Relaxed structures from a DFT study of these cases:
- a Si vacancy with 2 N in place of 2 C beside it near the interface of nitrided SiO2 on the polar faces of 4H-SiC
- a Si vacancy near the interface of nitrided SiO2 on the polar faces of 4H-SiC

They can include metastable forms and reference structures, such as a clean host or a free molecule. Learned potentials proposed many of the starting structures, and made any amorphous part.

A periodic cell (C81H3N15O62Si121, charge +4), relaxed in r2SCAN:
282
Lattice="11.0972 0 0 -0.4268 11.089 0 -0.4669 -0.38 26.8402" pbc="T T T"
C 7.979 0.715 0.536
C 3.251 7.258 0.636
C 0.225 7.92 0.644
C 2.012 2.068 0.717
C 6.308 6.516 0.736
C 10.115 2.951 0.793
N 4.995 1.389 0.928
C 1.197 5.049 0.865
N 8.38 8.796 0.899
N 5.396 9.588 0.871
N 2.445 10.274 0.949
N 10.536 10.982 0.908
N 7.078 3.619 0.972
N 4.173 4.282 0.981
N 9.228 5.835 1.012
Si 7.102 10.037 1.236
Si 9.71 1.156 1.296
Si 6.673 1.911 1.337
Si 5.023 7.899 1.283
Si 1.992 8.611 1.338
Si 10.04 9.322 1.297
Si 1.565 0.352 1.357
Si 3.738 2.587 1.358
Si 0.746 3.325 1.424
Si 8.76 4.137 1.422
Si 5.818 4.771 1.433
Si 2.922 5.489 1.427
Si 8.046 7.094 1.406
Si 4.135 10.787 1.359
Si -0.174 6.231 1.461
C 9.679 1.141 3.213
C 6.701 1.865 3.24
C 4.972 7.776 3.184
C 1.988 8.499 3.217
C 10.126 9.238 3.213
C 7.119 10.036 3.179
C 1.57 0.387 3.256
C 3.699 2.595 3.265
C 0.732 3.337 3.3
C 8.819 4.093 3.297
C 5.84 4.834 3.303
C 2.865 5.567 3.295
C -0.133 6.291 3.314
C 7.96 7.061 3.28
C 4.132 10.746 3.254
Si 8.82 10.508 3.843
Si 6.265 0.156 3.877
Si 3.271 0.881 3.904
Si 0.288 1.614 3.896
Si 8.393 2.364 3.889
Si 5.409 3.094 3.897
Si 2.437 3.831 3.917
Si 10.531 4.563 3.922
Si 7.541 5.329 3.921
Si 4.563 6.065 3.904
Si 1.576 6.788 3.907
Si 9.679 7.54 3.907
Si 6.69 8.313 3.857
Si 3.704 9.031 3.872
Si 0.711 9.767 3.886
C 6.263 0.143 5.78
C 3.272 0.875 5.807
C 0.293 1.609 5.8
C 8.4 2.355 5.786
C 5.415 3.097 5.789
C 2.433 3.839 5.804
C 10.536 4.574 5.806
C 7.545 5.324 5.805
C 4.563 6.067 5.795
C 1.575 6.799 5.8
C 9.676 7.54 5.793
C 6.679 8.285 5.761
C 3.7 9.012 5.771
C 0.719 9.747 5.789
C 8.825 10.488 5.752
Si 1.574 0.379 6.444
Si 9.679 1.119 6.405
Si 6.693 1.864 6.412
Si 3.714 2.602 6.413
Si 0.725 3.342 6.41
Si 8.825 4.083 6.414
Si 5.839 4.824 6.418
Si 2.86 5.565 6.423
Si -0.135 6.303 6.416
Si 7.965 7.047 6.413
Si 4.985 7.783 6.415
Si 2.003 8.519 6.426
Si 10.102 9.26 6.408
Si 7.115 9.998 6.399
Si 4.132 10.732 6.422
C 9.674 1.122 8.294
C 6.683 1.871 8.3
C 3.717 2.607 8.299
C 0.716 3.354 8.296
C 8.822 4.089 8.297
C 5.834 4.823 8.308
C 2.856 5.564 8.312
C -0.139 6.315 8.302
C 7.965 7.049 8.303
C 4.981 7.782 8.302
C 2 8.528 8.319
C 10.104 9.268 8.295
C 7.113 9.995 8.289
C 4.128 10.733 8.32
C 1.568 0.366 8.389
Si 7.954 0.629 8.915
Si 4.981 1.368 8.939
Si 2.011 2.126 8.912
Si 10.102 2.853 8.895
Si 7.118 3.594 8.931
Si 4.135 4.328 8.945
Si 1.146 5.088 8.921
Si 9.253 5.814 8.928
Si 6.258 6.547 8.938
Si 0.288 8.043 8.928
Si 8.396 8.771 8.935
Si 5.412 9.494 8.949
Si 10.931 -0.112 8.964
Si 3.282 7.287 8.951
Si 2.449 10.223 9.01
N 10.299 10.934 10.717
C 7.926 0.63 10.8
C 4.957 1.343 10.84
C 2.073 2.371 10.764
C 10.109 2.825 10.782
C 7.127 3.59 10.828
C 1.141 5.119 10.823
C 9.264 5.813 10.828
C 6.258 6.537 10.832
C 3.275 7.278 10.845
C 0.293 8.098 10.822
C 8.402 8.768 10.826
C 5.412 9.481 10.848
N 2.591 10.084 10.773
C 4.132 4.324 10.854
Si 9.645 1.084 11.336
Si 6.677 1.865 11.446
Si 0.676 3.4 11.391
Si 8.845 4.075 11.434
Si 7.969 7.052 11.437
Si 10.099 9.328 11.438
Si 3.738 2.576 11.534
Si 5.87 4.819 11.487
Si 2.858 5.573 11.472
Si -0.146 6.362 11.463
Si 4.981 7.753 11.494
Si 2.008 8.545 11.459
Si 7.103 9.988 11.452
Si 4.107 10.698 11.462
C 9.685 1.081 13.213
C 0.733 3.212 13.232
C 6.71 1.883 13.309
C 7.988 7.065 13.296
C 1.981 8.502 13.338
C 10.126 9.333 13.346
C 7.097 9.996 13.336
C 3.735 2.607 13.431
C 8.889 4.064 13.358
C 5.906 4.835 13.389
C 2.857 5.56 13.366
C -0.13 6.335 13.378
C 4.968 7.731 13.413
C 4.121 10.721 13.355
Si 0.343 1.442 13.488
C 1.627 0.361 13.873
Si 8.439 2.34 13.905
Si 2.429 3.85 13.871
Si 10.588 4.608 13.888
Si 7.636 5.355 13.938
Si 9.651 7.628 13.949
Si 3.685 8.989 13.941
Si 8.786 10.5 13.931
Si 6.266 0.159 13.963
Si 5.489 3.134 14.04
Si 6.687 8.266 13.984
Si 3.357 0.88 14.12
Si 4.578 5.988 14.061
Si 1.578 6.758 14.07
Si 0.729 9.696 14.113
C 0.832 3.753 14.818
O 8.507 2.154 15.527
H 0.599 2.976 15.549
O 7.94 5.458 15.538
H 6.701 8.258 15.463
O 3.485 8.933 15.556
O 8.609 10.72 15.555
N 6.371 0.42 15.694
O 3.744 0.995 15.708
O 4.533 5.654 15.679
N 9.49 7.787 15.654
N 5.471 3.124 15.779
N 1.642 6.768 15.835
N 0.742 9.345 15.834
Si 7.998 0.738 16.204
Si 2.158 8.393 16.323
Si 5.164 1.488 16.358
Si 8.983 6.326 16.435
O 10.363 5.426 16.611
Si -0.632 8.754 16.73
Si 5.04 4.511 16.763
Si 0.613 6.216 17.169
O 6.137 5.219 17.715
O 0.008 7.63 17.714
O 7.982 0.879 17.772
O 3.933 3.92 17.819
O 8.254 6.77 17.766
O 2.622 8.319 17.834
O 9.773 9.685 17.839
O 5.023 1.559 17.964
O 1.151 5.612 18.586
Si 6.893 6.383 18.551
O 5.985 7.714 18.676
O 0.29 0.65 18.831
Si 4.03 2.593 18.776
O 2.566 1.938 18.92
Si 10.023 10.472 19.237
Si 7.642 0.399 19.285
O 2.06 10.372 19.289
O 6.036 10.369 19.304
Si 2.487 8.819 19.361
Si 1.752 0.709 19.542
Si 5.553 8.866 19.738
O 9.011 -0.252 19.802
O 7.445 5.843 19.957
Si 0.693 6.345 20.017
O 3.964 8.787 19.997
O 7.428 1.749 20.137
O 10.156 6.211 20.115
O 1.448 7.799 20.084
O 4.611 2.851 20.246
O -0.361 9.795 20.563
Si 8.818 5.529 20.762
O 8.934 3.905 20.865
O 6.255 8.473 21.132
O 1.488 0.821 21.151
Si 7.932 2.721 21.346
O 1.212 5.614 21.378
Si 5.137 2.63 21.755
Si 0.234 10.666 21.82
O 6.56 3.388 21.919
O 5.421 1.076 22.146
O 8.602 6.143 22.238
O 7.603 10.45 22.177
O 8.668 1.858 22.508
Si 6.614 9.226 22.497
O 10.554 0.071 22.757
O 4.013 3.134 22.789
O 1.264 9.889 22.812
Si 8.999 0.349 22.993
Si 1.323 5.767 22.972
O 5.305 9.807 23.246
O 2.382 6.914 23.42
Si 5.273 0.236 23.519
Si 7.747 6.638 23.489
O 7.334 8.181 23.459
O 1.846 4.379 23.581
O 6.421 5.72 23.688
O -0.056 6.149 23.73
O 3.72 0.216 23.9
Si 3.202 3.664 24.059
Si 2.027 10.36 24.161
O 8.661 0.045 24.576
O 6.14 0.869 24.766
O 4.205 4.692 24.826
Si 5.307 5.864 24.825
O 8.662 6.58 24.819
O 4.587 7.321 24.763
Si 2.995 7.544 24.752
O 2.536 9.051 24.963
O 1.498 0.132 25.142
O 2.66 2.543 25.1
Si 10.139 6.052 25.051
O -0.055 2.178 25.21
O 8.252 2.401 25.354
Si 7.603 0.885 25.474
O 9.988 4.493 25.476
Si 1.421 1.66 25.665
Si 9.727 2.925 25.801
O 2.513 6.694 26.122
O -0.258 7.184 26.114
O 6.141 5.893 26.226
H 0.777 4.661 26.614

A periodic cell (C81H3N15O62Si121, net moment 2 μB), relaxed in r2SCAN:
282
Lattice="11.0972 0 0 -0.4268 11.089 0 -0.4669 -0.38 26.8402" pbc="T T T"
C 7.985 0.702 0.546
C 2.022 2.059 0.721
C 3.282 7.29 0.699
C 0.204 7.949 0.691
C 10.126 2.941 0.801
C 6.337 6.517 0.76
N 5.001 1.377 0.928
C 1.21 5.058 0.87
N 8.371 8.787 0.894
N 5.401 9.568 0.873
N 2.445 10.25 0.948
N 10.54 10.972 0.904
N 7.089 3.608 0.973
N 4.188 4.284 0.978
N 9.245 5.825 1.011
Si 9.726 1.136 1.314
Si 5.023 7.854 1.286
Si 1.989 8.552 1.339
Si 10.042 9.29 1.302
Si 7.1 10.009 1.259
Si 1.572 0.324 1.368
Si 6.677 1.902 1.353
Si 3.753 2.587 1.369
Si 0.759 3.331 1.432
Si 8.771 4.136 1.434
Si 5.837 4.778 1.438
Si 2.94 5.516 1.431
Si 8.045 7.077 1.41
Si 4.134 10.759 1.369
Si -0.163 6.251 1.47
C 9.68 1.134 3.22
C 6.707 1.856 3.245
C 4.988 7.774 3.203
C 1.987 8.499 3.237
C 10.122 9.24 3.218
C 7.124 10.03 3.19
C 1.573 0.378 3.257
C 3.708 2.589 3.266
C 0.74 3.333 3.299
C 8.825 4.088 3.301
C 5.851 4.83 3.304
C 2.877 5.565 3.298
C -0.124 6.289 3.321
C 7.975 7.058 3.284
C 4.136 10.734 3.257
Si 6.271 0.141 3.884
Si 3.279 0.867 3.902
Si 0.297 1.602 3.895
Si 8.403 2.353 3.893
Si 5.424 3.09 3.899
Si 2.449 3.83 3.915
Si 10.54 4.563 3.923
Si 7.551 5.329 3.924
Si 4.578 6.063 3.909
Si 1.587 6.788 3.914
Si 9.685 7.54 3.91
Si 6.694 8.298 3.864
Si 3.706 9.006 3.87
Si 0.717 9.741 3.884
Si 8.832 10.488 3.851
C 6.268 0.138 5.787
C 3.279 0.87 5.802
C 0.298 1.603 5.792
C 8.408 2.351 5.788
C 5.431 3.094 5.784
C 2.443 3.835 5.796
C 10.54 4.573 5.798
C 7.551 5.325 5.805
C 4.574 6.063 5.797
C 1.583 6.792 5.805
C 9.683 7.539 5.797
C 6.689 8.283 5.773
C 3.706 9.004 5.779
C 0.722 9.737 5.787
C 8.829 10.481 5.758
Si 1.574 0.363 6.433
Si 9.684 1.109 6.4
Si 6.701 1.86 6.418
Si 3.727 2.602 6.402
Si 0.727 3.341 6.4
Si 8.827 4.085 6.407
Si 5.846 4.824 6.422
Si 2.871 5.562 6.42
Si -0.133 6.306 6.412
Si 7.973 7.051 6.419
Si 4.989 7.784 6.422
Si 2.005 8.515 6.43
Si 10.11 9.261 6.416
Si 7.122 9.998 6.41
Si 4.134 10.728 6.422
C 9.683 1.105 8.28
C 6.697 1.863 8.309
C 3.737 2.604 8.269
C 0.723 3.346 8.269
C 8.822 4.091 8.281
C 5.841 4.821 8.312
C 2.872 5.559 8.301
C -0.138 6.315 8.29
C 7.974 7.046 8.312
C 4.987 7.778 8.315
C 2.005 8.515 8.329
C 10.111 9.265 8.309
C 7.121 9.994 8.305
C 4.131 10.725 8.322
C 1.573 0.348 8.353
Si 7.975 0.63 8.939
Si 4.985 1.367 8.938
Si 2.029 2.097 8.857
Si 10.092 2.839 8.859
Si 7.124 3.593 8.936
Si 1.156 5.097 8.894
Si 9.263 5.809 8.931
Si 6.267 6.545 8.947
Si 0.289 8.033 8.942
Si 8.404 8.771 8.945
Si -0.152 -0.11 8.973
Si 4.138 4.32 8.953
Si 3.284 7.275 8.965
Si 5.417 9.494 8.957
Si 2.444 10.22 9.005
C 2.099 2.301 10.65
N 10.757 -0.149 10.737
C 10.089 2.816 10.71
C 7.969 0.638 10.835
C 4.963 1.344 10.838
C 7.131 3.592 10.831
C 1.147 5.136 10.763
C 9.273 5.806 10.833
C 6.272 6.542 10.843
C 0.292 8.085 10.846
C 8.412 8.77 10.84
N 2.587 10.079 10.777
C 4.151 4.324 10.867
C 3.276 7.262 10.873
C 5.419 9.483 10.861
Si 0.713 3.355 11.166
Si 9.713 1.114 11.406
Si 6.681 1.863 11.442
Si 8.865 4.058 11.433
Si 7.984 7.048 11.44
Si 10.112 9.333 11.447
Si 3.703 2.587 11.492
Si 5.864 4.822 11.482
Si 2.841 5.538 11.494
Si -0.124 6.319 11.484
Si 4.984 7.75 11.498
Si 2.009 8.537 11.464
Si 7.118 9.997 11.459
Si 4.107 10.703 11.451
C 0.741 3.309 12.893
C 9.736 1.16 13.301
C 6.678 1.886 13.312
C 7.995 7.062 13.305
C 7.108 10.012 13.349
C 3.68 2.609 13.409
C 8.901 4.053 13.352
C 5.901 4.835 13.396
C 2.821 5.51 13.431
C -0.132 6.27 13.432
C 4.964 7.728 13.424
C 1.965 8.524 13.356
C 10.122 9.339 13.364
C 4.102 10.72 13.354
Si 6.251 0.163 13.948
Si 8.413 2.353 13.903
Si 2.207 3.747 13.909
Si -0.38 4.397 13.898
Si 7.659 5.333 13.925
Si 9.675 7.598 13.947
Si 3.677 8.989 13.94
Si 8.81 10.558 13.938
C 1.56 0.452 13.982
Si 0.335 1.849 13.954
Si 5.429 3.133 14.004
Si 6.696 8.267 13.979
Si 3.345 0.903 14.105
Si 4.549 5.968 14.06
Si 1.562 6.743 14.074
Si 0.707 9.742 14.123
C 0.707 3.362 15.211
O 8.432 2.181 15.545
O 7.944 5.45 15.542
H 6.711 8.257 15.461
O 3.479 8.932 15.564
O 8.599 10.733 15.581
N 6.345 0.41 15.697
O 3.724 0.984 15.71
O 4.551 5.682 15.702
N 9.504 7.779 15.665
N 5.431 3.121 15.767
N 1.628 6.777 15.861
N 0.734 9.378 15.859
Si 7.969 0.75 16.189
Si 5.143 1.488 16.335
H 0.682 3.348 16.301
Si 2.14 8.406 16.315
Si 8.982 6.322 16.427
Si 5.028 4.506 16.74
O 10.347 5.439 16.702
Si -0.63 8.754 16.727
Si 0.606 6.237 17.182
O 6.129 5.188 17.727
O 0.017 7.656 17.746
O 7.957 0.876 17.77
O 3.928 3.93 17.83
O 8.229 6.783 17.753
O 2.614 8.359 17.837
O 9.753 9.675 17.851
O 5.005 1.555 17.954
Si 6.883 6.366 18.53
O 1.158 5.636 18.61
O 5.964 7.692 18.687
O 0.293 0.646 18.821
Si 4.027 2.596 18.761
O 2.556 1.954 18.933
Si 10.016 10.473 19.228
Si 7.634 0.4 19.273
O 2.071 10.393 19.337
O 6.042 10.353 19.316
Si 2.481 8.831 19.362
Si 1.744 0.722 19.547
Si 5.548 8.852 19.741
O 9.014 -0.222 19.804
O 7.441 5.829 19.941
Si 0.687 6.363 20.028
O 3.959 8.787 20.005
O 7.409 1.747 20.133
O 10.146 6.217 20.123
O 1.444 7.82 20.103
O 4.608 2.835 20.241
O -0.371 9.809 20.565
Si 8.807 5.526 20.756
O 8.926 3.898 20.861
O 6.247 8.459 21.137
O 1.453 0.852 21.151
Si 7.917 2.716 21.341
O 1.192 5.638 21.394
Si 5.127 2.627 21.753
Si 0.223 10.681 21.824
O 6.549 3.393 21.909
O 5.438 1.08 22.152
O 8.573 6.135 22.225
O 7.613 10.426 22.166
O 8.647 1.843 22.498
Si 6.616 9.21 22.503
O 10.541 0.076 22.762
O 3.991 3.123 22.774
O 1.265 9.909 22.799
Si 8.982 0.338 23.001
Si 1.292 5.778 22.998
O 5.314 9.813 23.24
O 2.345 6.921 23.443
Si 5.283 0.24 23.529
Si 7.727 6.609 23.496
O 7.335 8.162 23.456
O 1.831 4.372 23.559
O 6.393 5.706 23.669
O -0.1 6.127 23.733
O 3.722 0.227 23.869
Si 3.184 3.665 24.054
Si 2.038 10.361 24.158
O 8.636 0.02 24.57
O 4.586 7.322 24.696
O 6.146 0.865 24.772
O 4.196 4.687 24.796
Si 5.295 5.867 24.834
O 8.633 6.533 24.812
Si 2.988 7.525 24.79
O 2.571 9.06 24.931
O 1.506 0.134 25.125
O 2.648 2.535 25.081
Si 10.125 6.052 25.096
O -0.055 2.159 25.212
O 8.267 2.371 25.35
Si 7.605 0.866 25.511
O 9.982 4.47 25.463
Si 1.421 1.653 25.686
Si 9.732 2.912 25.823
O 2.521 6.706 26.121
O -0.291 7.147 26.12
O 6.133 5.872 26.21
H 0.788 4.682 26.62

A periodic cell (C81H3N15O62Si121, charge +1, net moment 1 μB), relaxed in r2SCAN:
282
Lattice="11.0972 0 0 -0.4268 11.089 0 -0.4669 -0.38 26.8402" pbc="T T T"
C 7.986 0.702 0.542
C 2.023 2.058 0.717
C 3.281 7.287 0.691
C 0.206 7.947 0.684
C 10.127 2.94 0.797
C 6.337 6.515 0.754
N 5.002 1.376 0.926
C 1.212 5.056 0.867
N 8.373 8.786 0.892
N 5.402 9.568 0.871
N 2.447 10.25 0.947
N 10.541 10.97 0.902
N 7.091 3.607 0.973
N 4.189 4.282 0.978
N 9.246 5.824 1.012
Si 7.102 10.01 1.25
Si 9.726 1.136 1.305
Si 6.68 1.9 1.345
Si 5.024 7.856 1.277
Si 1.991 8.554 1.332
Si 10.044 9.29 1.294
Si 1.573 0.325 1.359
Si 3.753 2.585 1.36
Si 0.76 3.329 1.424
Si 8.773 4.134 1.427
Si 5.838 4.775 1.432
Si 2.941 5.513 1.424
Si 8.047 7.077 1.403
Si 4.136 10.759 1.36
Si -0.161 6.248 1.463
C 9.682 1.133 3.216
C 6.708 1.855 3.241
C 4.989 7.772 3.198
C 1.989 8.497 3.233
C 10.124 9.239 3.214
C 7.125 10.029 3.187
C 1.574 0.377 3.253
C 3.709 2.588 3.262
C 0.741 3.331 3.296
C 8.826 4.087 3.298
C 5.852 4.829 3.302
C 2.878 5.564 3.295
C -0.123 6.288 3.318
C 7.976 7.057 3.282
C 4.137 10.733 3.253
Si 8.832 10.488 3.845
Si 6.271 0.14 3.877
Si 3.279 0.867 3.895
Si 0.297 1.601 3.887
Si 8.403 2.352 3.887
Si 5.425 3.088 3.892
Si 2.45 3.829 3.908
Si 10.541 4.561 3.916
Si 7.552 5.328 3.919
Si 4.579 6.063 3.903
Si 1.587 6.787 3.908
Si 9.686 7.539 3.905
Si 6.695 8.299 3.858
Si 3.706 9.008 3.865
Si 0.717 9.742 3.878
C 6.269 0.137 5.784
C 3.28 0.868 5.798
C 0.299 1.601 5.788
C 8.409 2.349 5.784
C 5.432 3.093 5.781
C 2.444 3.834 5.793
C 10.54 4.572 5.797
C 7.552 5.324 5.802
C 4.575 6.062 5.795
C 1.584 6.792 5.803
C 9.683 7.538 5.795
C 6.689 8.282 5.771
C 3.707 9.003 5.776
C 0.723 9.736 5.784
C 8.83 10.479 5.754
Si 1.576 0.363 6.427
Si 9.686 1.106 6.395
Si 6.704 1.858 6.413
Si 3.731 2.599 6.394
Si 0.73 3.337 6.392
Si 8.829 4.083 6.404
Si 5.848 4.822 6.418
Si 2.873 5.56 6.415
Si -0.131 6.302 6.409
Si 7.973 7.048 6.416
Si 4.991 7.782 6.419
Si 2.007 8.513 6.427
Si 10.111 9.258 6.413
Si 7.123 9.996 6.406
Si 4.137 10.726 6.418
C 9.682 1.105 8.276
C 6.697 1.864 8.306
C 3.738 2.605 8.265
C 0.719 3.348 8.266
C 8.82 4.092 8.28
C 5.841 4.821 8.309
C 2.87 5.56 8.299
C -0.14 6.315 8.291
C 7.972 7.046 8.31
C 4.986 7.778 8.313
C 2.003 8.517 8.328
C 10.11 9.265 8.308
C 7.12 9.995 8.302
C 4.131 10.727 8.319
C 1.571 0.348 8.353
Si 2.035 2.098 8.848
Si 7.975 0.629 8.938
Si 4.989 1.366 8.936
Si 10.089 2.837 8.857
Si 7.125 3.592 8.936
Si 1.158 5.094 8.893
Si 9.262 5.807 8.933
Si 6.266 6.544 8.947
Si 0.288 8.032 8.944
Si 8.404 8.769 8.946
Si -0.155 -0.112 8.974
Si 4.141 4.322 8.95
Si 3.285 7.275 8.966
Si 5.418 9.492 8.957
Si 2.448 10.218 9.005
C 2.103 2.321 10.642
N 10.754 -0.148 10.737
C 10.083 2.817 10.709
C 7.965 0.64 10.834
C 4.961 1.348 10.834
C 7.128 3.595 10.83
C 1.146 5.135 10.763
C 9.269 5.808 10.834
C 6.268 6.544 10.841
C 0.288 8.083 10.845
C 8.408 8.772 10.839
N 2.586 10.082 10.776
C 4.146 4.33 10.863
C 3.273 7.265 10.872
C 5.416 9.485 10.859
Si 0.698 3.351 11.169
Si 9.708 1.115 11.41
Si 6.679 1.868 11.447
Si 8.859 4.061 11.439
Si 7.98 7.051 11.445
Si 3.705 2.591 11.503
Si 5.863 4.825 11.489
Si 2.837 5.542 11.502
Si -0.133 6.32 11.495
Si 4.981 7.753 11.505
Si 2.002 8.541 11.471
Si 10.107 9.335 11.453
Si 7.114 10.001 11.464
Si 4.104 10.708 11.458
C 0.738 3.315 12.896
C 9.732 1.163 13.301
C 6.675 1.889 13.312
C 7.991 7.065 13.306
C 7.104 10.015 13.35
C 3.677 2.614 13.409
C 8.897 4.055 13.353
C 5.899 4.839 13.397
C 2.817 5.514 13.432
C -0.135 6.273 13.435
C 4.96 7.731 13.425
C 1.962 8.528 13.356
C 10.118 9.342 13.363
C 4.1 10.725 13.355
Si 8.408 2.356 13.909
Si 2.205 3.753 13.914
Si -0.386 4.403 13.905
Si 7.657 5.337 13.931
Si 3.673 8.993 13.944
Si 8.805 10.56 13.943
Si 6.249 0.167 13.955
C 1.556 0.456 13.979
Si 0.328 1.849 13.957
Si 5.429 3.138 14.012
Si 9.669 7.603 13.954
Si 6.692 8.27 13.985
Si 3.342 0.906 14.11
Si 4.547 5.971 14.067
Si 1.559 6.749 14.082
Si 0.703 9.744 14.127
C 0.704 3.364 15.209
O 8.43 2.182 15.546
O 7.945 5.453 15.542
H 6.706 8.261 15.465
O 3.474 8.941 15.565
O 8.595 10.738 15.581
N 6.342 0.415 15.698
O 3.722 0.99 15.71
O 4.547 5.682 15.703
N 9.498 7.784 15.666
N 5.428 3.125 15.768
N 1.629 6.785 15.862
N 0.729 9.383 15.857
Si 7.967 0.752 16.198
Si 5.14 1.492 16.343
H 0.68 3.346 16.297
Si 2.137 8.414 16.323
Si 8.983 6.324 16.432
Si 5.027 4.511 16.749
O 10.352 5.443 16.689
Si -0.637 8.76 16.732
Si 0.607 6.241 17.186
O 6.132 5.194 17.723
O 0.015 7.661 17.743
O 7.952 0.879 17.775
O 3.927 3.933 17.831
O 8.235 6.782 17.757
O 2.61 8.371 17.841
O 9.745 9.679 17.851
O 5.004 1.56 17.957
Si 6.887 6.367 18.536
O 1.16 5.639 18.608
O 5.972 7.696 18.687
O 0.304 0.64 18.813
Si 4.027 2.601 18.77
O 2.558 1.958 18.941
Si 10.019 10.477 19.23
Si 7.636 0.404 19.284
O 6.047 10.354 19.323
Si 2.486 8.834 19.372
O 2.085 10.398 19.354
Si 1.748 0.724 19.554
Si 5.554 8.851 19.746
O 9.021 -0.207 19.808
O 7.444 5.825 19.943
Si 0.691 6.362 20.032
O 3.965 8.78 20.006
O 7.409 1.753 20.138
O 10.15 6.216 20.123
O 1.446 7.819 20.104
O 4.615 2.847 20.244
O -0.368 9.808 20.563
Si 8.812 5.527 20.76
O 8.931 3.9 20.87
O 6.253 8.454 21.141
O 1.445 0.855 21.155
Si 7.922 2.719 21.348
O 1.2 5.634 21.394
Si 5.131 2.631 21.757
Si 0.224 10.678 21.825
O 6.554 3.394 21.919
O 5.435 1.082 22.15
O 8.577 6.145 22.226
O 7.609 10.428 22.166
O 8.655 1.842 22.501
Si 6.616 9.211 22.505
O 10.542 0.064 22.767
O 3.994 3.127 22.777
O 1.27 9.906 22.796
Si 8.985 0.336 22.999
Si 1.299 5.776 22.997
O 5.311 9.812 23.239
O 2.354 6.918 23.442
Si 5.281 0.24 23.525
Si 7.729 6.615 23.496
O 7.335 8.168 23.465
O 1.832 4.373 23.567
O 6.395 5.711 23.669
O -0.093 6.131 23.731
O 3.722 0.227 23.875
Si 3.188 3.666 24.055
Si 2.039 10.359 24.156
O 8.64 0.02 24.571
O 4.589 7.323 24.715
O 6.144 0.865 24.771
O 4.198 4.688 24.804
Si 5.298 5.867 24.833
O 8.635 6.535 24.814
Si 2.99 7.526 24.787
O 2.567 9.059 24.936
O 1.506 0.13 25.127
O 2.653 2.536 25.085
Si 10.127 6.052 25.087
O -0.054 2.16 25.209
O 8.265 2.375 25.35
Si 7.605 0.867 25.501
O 9.986 4.472 25.466
Si 1.423 1.652 25.677
Si 9.733 2.913 25.814
O 2.517 6.704 26.121
O -0.287 7.147 26.119
O 6.14 5.867 26.211
H 0.788 4.679 26.616
